{"formula": "Ga_ad on free-standing ML GaTe", "xc": "r²SCAN+rVV10", "remark": "not checked against measurements", "neutral defect formation energy relative to bulk Ga [eV]": 1.96, "E^f(q = 0) at the Ga-rich limit [eV]": 1.96, "E^f(q = 0) at the Te-rich limit [eV]": 2.68}
{"formula": "Se-site Ge in free-standing 2H-WSe₂ single layer", "xc": "DFT-HSE06", "remark": "a lower bound, as the guest's own compounds aren't counted; not checked against measurements", "formation energy of the neutral defect under W-rich conditions, with μ_Ge referenced to diamond-structure Ge [eV]": 2.38, "formation energy of the neutral defect under Se-rich conditions, with μ_Ge referenced to diamond-structure Ge [eV]": 3.35}
{"formula": "Cl_Zr in free-standing monolayer β-ZrNCl", "xc": "DFT-HSE06", "remark": "the same atoms are lower as another defect; not checked against measurements", "formation energy when neutral (from Cl2 gas and hcp Zr) [eV]": 11.43}
{"formula": "an adatom of O on free-standing monolayer MoS2 (2H) under 2% biaxial compression", "xc": "r²SCAN+rVV10", "remark": "not checked against measurements", "uncharged-defect formation energy (μ from O₂ gas) [eV]": -0.54}
{"formula": "Bi on Sn's site in free-standing monolayer 1T-SnS2", "xc": "r²SCAN+rVV10", "remark": "not checked against measurements", "formation energy in the 0 charge state from solid Bi and α-Sn [eV]": 1.57}
{"formula": "substitutional sulfur on the tungsten sublattice of an unsupported 2H-WS₂ monolayer at 4% tensile biaxial strain", "xc": "DFT-HSE06", "remark": "not checked against measurements", "formation energy when neutral (from α-S and bcc W) [eV]": 5.66, "E^f(q = 0) at the W-rich limit [eV]": 6.95, "E^f(q = 0) at the S-rich limit [eV]": 3.08}
{"formula": "SH occupying one selenium site in suspended monolayer InSe", "xc": "DFT-HSE06", "remark": "depends on the cell's size; a lower bound, as the guest's own compounds aren't counted; not checked against measurements", "formation energy when neutral (In-rich, with S from α-S and H from H2 gas) [eV]": 0.21, "formation energy when neutral (Se-rich, with S from α-S and H from H2 gas) [eV]": 1.50}
{"formula": "Te-site Y in free-standing 2H-MoTe₂ single layer", "xc": "rev-vdW-DF2", "remark": "not checked against measurements", "formation energy when neutral (from hcp Y and solid Te) [eV]": 1.04}
{"formula": "rhenium atom replacing molybdenum next to a missing selenium atom in a free-standing 2H-MoSe₂ monolayer", "xc": "rev-vdW-DF2", "remark": "not checked against measurements", "formation energy when neutral (from hcp Re, bcc Mo and solid Se) [eV]": 3.81}
{"formula": "Au on Pt's site beside a vacancy of Se in free-standing monolayer 1T-PtSe2", "xc": "rev-vdW-DF2", "remark": "depends on the cell's size; a lower bound, as the guest's own compounds aren't counted; not checked against measurements", "formation energy of the neutral defect under Pt-rich conditions, with μ_Au referenced to fcc Au [eV]": 2.34, "formation energy of the neutral defect under Se-rich conditions, with μ_Au referenced to fcc Au [eV]": 1.90}
{"formula": "adatom of H on the Se face on free-standing monolayer WSSe (Janus 2H)", "xc": "rev-vdW-DF2", "remark": "the same atoms are lower as another defect; not checked against measurements", "uncharged-defect formation energy (μ from H₂ gas) [eV]": 1.98}
{"formula": "Si on Hf's site in free-standing monolayer 1T-HfS2", "xc": "DFT-HSE06", "remark": "not checked against measurements", "formation energy when neutral (from diamond-structure Si and hcp Hf) [eV]": 4.33}